Simulation summary

At the HSE06+D3 level, InZnAsSe in #160 shows a volume of 25 Å³ per atom.
According to r²SCAN, CoHf2N2 in I4/mmm has an energy of formation of -1.6 eV per atom.
At the r²SCAN level, a La₄S₃(201) slab in #65 shows a work function of 2.4 eV.
According to r2SCAN+rVV10, Ga₄MnZnSe₈ in #81 has an energy of formation of -0.8 eV per atom.
According to r2SCAN's bands fitted to HSE06's (with spin-orbit coupling), Cu₂SrO₂ in #141 has a band gap of the bands used, in HSE06 with spin-orbit coupling of 3.07 eV.
According to r²SCAN, SnCu₄Ge in #187 has a calculated band gap of 0.0 eV.
At the r²SCAN level, Zn5OSe4 in I-4m2 shows a volume of 20 Å³ per atom.
At the Meep, on r2SCAN level, LaPd2Ga3 in P6/mmm shows a wire-grid extinction ratio at 365 nm of 21.5 dB and a wire-grid transmittance at 365 nm of 65 %.